Simulation summary

LaBiIrO6 (space group No. 7) by r2SCAN → max. atomic moment 0.76 μB, magnetic polarization J 0.00 T, energy of the lowest non-ferromagnetic order relative to the ferromagnetic state -180 meV per magnetic atom
NbRhGe (space group No. 62) by PBE → net spin moment 0.00 Bohr magnetons per atom
Cs2CuHgCl6 (space group No. 136) by r²SCAN+rVV10 → transport spin polarization for the optimal current direction 0.0 %, maximum altermagnetic spin splitting 0.00 eV, average altermagnetic spin splitting 0.000 eV, energy by which the lowest altermagnetic ordering is favored over its best non-AM competitor -5.3 meV per magnetic atom
LiSrGaAs2 (space group No. 119) by r2SCAN → ρ 4.83 g/cm^3, ΔE vs. competing phases 14 meV per atom, cohesive energy Ec 3.30 eV per atom